The (010) surface of NaAg2TaSeS3 in Pmn21 was studied in r²SCAN+rVV10, where its ionization potential equals 6.03 eV.
Within r2SCAN meta-GGA, TaWCuAl5 in Pmm2 is found to have a bulk modulus of 155 GPa.
Within r2SCAN meta-GGA, Si7C in P-43m is found to have a magnetic moment of 0.00 μB/atom.
TeSe in P4/nmm was studied in r²SCAN+rVV10, where its density equals 5.81 g/cm³, its energy above competing phases equals 211 meV/atom, its cohesive energy equals 2.41 eV/atom and its states at Fermi level equals 0.64 per eV per atom.
Within r²SCAN with the gap of HSE06, with independent particles, LiVO3 in R3c (gap: HSE06, wavelength: 248, period: 100, width: 30, height: 150) is found to have a film's refractive index n at 248 nm of 3.33 and a film's extinction coefficient k at 248 nm of 1.76.
Within r2SCAN meta-GGA, Mo4TcSiB2 in Amm2 is found to have a formation energy of -0.34 eV/atom.
orthorhombic Ca2Sn (temperature: 600) was studied in r2SCAN meta-GGA, where its lattice thermal conductivity in its best direction at 600 K by the Boltzmann equation in r2SCAN equals 0.87 W/(m K), its mean lattice thermal conductivity with one isotope of each element at 600 K by the Boltzmann equation in r2SCAN equals 0.79 W/(m K), its share of the heat-carrying phonons' scattering that is by four-phonon collisions at 600 K by the Boltzmann equation in r2SCAN equals 12.0 %, its free path beyond which half of the heat is carried at 600 K by the Boltzmann equation in r2SCAN equals 6.3 nm, its lattice thermal conductivity along a at 600 K by the Boltzmann equation in r2SCAN equals 0.70 W/(m K) and its lattice thermal conductivity along b at 600 K by the Boltzmann equation in r2SCAN equals 0.87 W/(m K).
Within HSE06 hybrid DFT, Ba2In2O4(O2) in Amm2 is found to have a bulk modulus in HSE06 of 104 GPa, a shear modulus in HSE06 of 45 GPa and a Young's modulus in HSE06 of 117 GPa.
Within r²SCAN+rVV10, ordered BaSn2Te2.5S0.5 in P-3m1 is found to have a magnetic moment of 0.00 μB/atom.
MnV5O12 in Pm was studied in r²SCAN+U, where its bulk modulus equals 242 GPa.
TaBO4 in I41/amd (temperature: 300, grain: 20) was studied in HSE06 hybrid DFT, where its lattice thermal conductivity in its best direction at 300 K by the Boltzmann equation in HSE06 equals 55.89 W/(m K), its mean lattice thermal conductivity with one isotope of each element at 300 K by the Boltzmann equation in HSE06 equals 48.61 W/(m K), its share of the heat-carrying phonons' scattering that is by four-phonon collisions at 300 K by the Boltzmann equation in HSE06 equals 2.4 %, its free path beyond which half of the heat is carried at 300 K by the Boltzmann equation in HSE06 equals 195.4 nm, its lattice thermal conductivity along a at 300 K by the Boltzmann equation in HSE06 equals 44.71 W/(m K) and its lattice thermal conductivity along b at 300 K by the Boltzmann equation in HSE06 equals 44.71 W/(m K).
The (100) surface of Fe3Ni3B2 in P21 was studied in r2SCAN meta-GGA, where its surface energy equals 2.50 J/m2.